Simulation summary

MnO2 [P42nm], N substituting for O, 1 in 24 | DFT (PBE) | lattice constant a 4.446 Å | lattice constant c 2.862 Å | mean distance from the doped site to its 3 nearest neighbours 1.866 Å | change in volume per atom 0.044 %